crystal & system & theory & remark & infrared intensity (per cell, field normal to the surface) [km/mol] \\
\hline
α-cristobalite SiO2(101) with 4.9 single silanols per nm² & band of the O-H stretch of weakly hydrogen-bonded OH bonded to Hf (one mode per cell) at the reacting site before the step O-Hf(C5H5)(OH)2* + H2O → O-Hf(OH)3* + CpH (earlier: HfCp(NMe2)3 binds at O-H and loses NMe2 as HNMe2, then H2O replaces the grafted group's NMe2 with OH, releasing HNMe2 (twice)), 1.6 nm² cell & PBEsol & not checked against measurements & 65 \\